At the r2SCAN+rVV10 level, OH-terminated a-HfO2 (6.7 OH/nm² before exposure) after taking up 5.0 HCl/nm² (in-plane supercell area: 1.20 nm2) (remark: a rebuilt layer, which a real surface needn't reach; one patch of a glass that a learned potential made) shows a mean net atomic charge (Bader) of added H with 1 O neighbors of 0.62 e and a d_H-O (avg.), added H bound to 1 O of 0.982 Å.